Computed values

DFT (PBEsol) predicts that the Ni_Cu substitution at the CSL Σ5 (310)[001] symmetric tilt boundary in θ CuAl2 (one solute atom per 0.91 nm²) (remark: not checked against measurements) has a Rice-Wang strengthening energy per solute atom (positive = strengthening, negative = embrittling), solute in its most stable site on either fracture surface of 0.01 eV.

DFT (PBEsol) gives the band of the scissor of NH2 bonded to Ga (2 modes per cell) at the reacting site before the step N-H* + SiMe3(NMe2) → N-SiMe3* + HNMe2 on (NH2 + H)/GaN(10-10) at full coverage (one NH2 atop each surface Ga, one H atop each surface N) (1.0 nm² cell) (remark: not checked against measurements; rough, from few k-points) an integrated IR absorption intensity per cell, summed over both in-plane polarisations of 3.0 km/mol.

r2SCAN+rVV10 predicts that the reaction N-H* + Ga(NMe2)3 → N-Ga(NMe2)2* + HNMe2 (first ligand exchange) on β-phase Si3N4(0001) at coverages of 6.0 NH2 nm⁻² and 6.0 NH nm⁻² (1.50 nm² cell) has a zero-point energy correction to the activation barrier from the adsorbed state of -0.11 eV, a ZPE contribution to the barrier height measured from the separated reactants of -0.06 eV, a vibrational zero-point contribution to the adsorption energy ΔE_ads in the pre-reaction complex of 0.05 eV and a ΔZPVE from isolated reactants to isolated products of 0.01 eV.

LAK on r2SCAN geometries gives an O atom (neighbours Ga at 1.81 Å (which has 4 O), In at 2.10 Å (6 O), In at 2.27 Å (5 O); 3.37 Å from the defect) at an O vacancy (charge 0; the missing O was bonded to 4 In; nearest metals In at 1.8 Å, In at 1.9 Å, In at 1.9 Å, In at 3.6 Å and In at 3.7 Å) in amorphous indium gallium zinc oxide with an atomic ratio of In:Ga:Zn = 5:1:3 (remark: such values missed their lab check; a learned potential made the glass) a nuclear quadrupole coupling constant C_Q of ¹⁷O of 5.31 MHz and an EFG asymmetry parameter η of 0.59.

r2SCAN+rVV10 gives the reaction Si-O + H2 → Si-H + H-O of one molecule with one Si-O bond in amorphous phase of ZrSiO4 (at one 1.61 Å bond picked for a low transition state, with the attacked Si bonded to 4 O, and the leaving O to 1 Si and 1 Zr at an angle of 126° to the bond, before the molecule comes) (remark: a learned potential made the glass) a partial charge of the attacked silicon from Bader analysis of 3.23 e and an AIM charge on the departing oxygen atom of -1.47 e.

r2SCAN on r2SCAN+rVV10 geometries gives a freestanding Al2O3 thin film with (010) surfaces and 9 cation layers derived from the bulk θ structure (C2/m) (indexed on a 11.8 × 2.9 × 5.6 Å cell, bare) (remark: not checked against measurements) a surface energy σ (mean of both faces) of 1.91 J/m^2 and an energy referenced to corundum-structured α (R-3c) bulk of 479.6 meV per cation.

DFT (r2SCAN) predicts that a Mn dopant on a Zr site in monoclinic ZrO2 (net spin 3 μB at charge 0 and 4 μB at charge -1) (remark: such energies were too low in their lab check) has a vertical photoluminescence energy for electron capture at charge 0 of 1.15 eV and a vertical photoionisation energy for electron release from charge state -1 of 3.50 eV.

LC-ωPBE-D3(BJ)/SMD//B3LYP-D4 gives the In(OH)2(H2O)-NH2 + H2O2 reaction in water (In–N bond oxidation, cluster model of InN) (3 further explicit waters, etchant at 1 mol/L, multistep oxidation) (remark: this method missed its lab check; includes the metal's uptake of water; the metal may hold too few waters) a free energy of TS1 (In–O formation with H transfer) relative to the isolated reactants at 25 °C of 26.1 kJ mol⁻¹.

r2SCAN+rVV10 predicts that the reaction B-O + H2S → B-SH + H-O of one molecule with one B-O bond in amorphous Si28B6P4O75 (BPSG, 3 B : 2 P : 14 Si) (lowest found in a search over such bonds) (remark: barely checked against measurements; the glass is a bond-switching model; probably about 0.2 eV too low, to judge by coupled cluster on molecules; the attacked bond doesn't fully break; a higher saddle may lie on the way) has a ΔE‡ (relative to the separated gas molecule and glass) of 1.00 eV.

PBEsol on rescaled RPBE geometries gives a He interstitial in Co in P63/mmc (ferromagnetic, most stable site, He taken from He gas) (remark: not checked against measurements) an energy of solution ΔE_sol (ZPE not included) of 4.64 eV and an E_sol incl. RPBE ZPE of 4.73 eV.

r2SCAN on rescaled RPBE geometries gives S bound to a monovacancy in Ni in Fm-3m (ferromagnetic, S next to 12 Ni, including the vacancy's formation, S taken from S2 gas) (remark: not checked against measurements; this functional tends to overestimate metals' moments) an energy of solution ΔE_sol (ZPE not included) of 0.00 eV and an E_sol incl. RPBE ZPE of 0.00 eV.

DFT (r2SCAN) predicts that Si on Ga's site with added H near the interface of Al2O3 on GaN(0001) (3.5 Å into the GaN from interface 1, the Ga face, (0001), of GaN against Al2O3) (remark: one site in one model; the passivant doesn't stay bonded at the defect; its depth differs with its charge; not checked against measurements) has an Eb,H (positive if bound) w.r.t. interstitial H 5.1 Å into GaN at EF = EV(GaN) of 0.18 eV and a binding energy (positive if bound) relative to interstitial H 5.1 Å into the GaN, Fermi level at mid-gap of GaN of 0.18 eV.

r2SCAN+rVV10 gives the removal of one surface atom as MgF2(g) on hydroxylated MgO(111), with 13.1 bridging OH per nm², after replacing 6.6 OH per nm² by F (0.92 nm² cell) (remark: not checked against measurements; an upper bound) an energy of removal at the most favourable site found, using surface ligands where any are needed of 7.28 eV.

detailed balance with unit sticking on rev-vdW-DF2 gives adsorbed CH3CH2CH3 on Si/Ti-terminated Ti5Si3(0001) (remark: this method missed its lab check on binding energies; the program warned about an electronic state) a log₁₀ of the desorption rate coefficient in s⁻¹ at 200 °C of 11.6, a log₁₀ of the desorption rate coefficient in s⁻¹ at 300 °C of 12.4 and a log₁₀ of the desorption rate coefficient in s⁻¹ at 400 °C of 12.9.

ωB97M-V//ωB97X-D3(BJ) gives the gas-phase silylation Cu(iPr-amd) + SiH2Cl2 → Cu(SiHCl2) + HiPr-amd (HiPr-amd: N,N'-diisopropylacetamidine, iPr-amd: N,N'-diisopropylacetamidinate) (remark: not checked against measurements; the saddle lies below the separated products) a singlet TS enthalpy relative to isolated reactants (T = 298 K) of -22.0 kJ mol⁻¹.

RPBE//rev-vdW-DF2 predicts that the reaction Ru(dmpd)2* + O* → Ru(CH3C(CH)CHC(CH2)CH3)(dmpd)* + OH* on Ru(0001) precovered with 5.0 O per nm² (1.59 nm² cell, dmpd: 2,4-dimethylpentadienyl) has an ETS − EIS, with the reactants adsorbed separately as the initial state of 1.25 eV.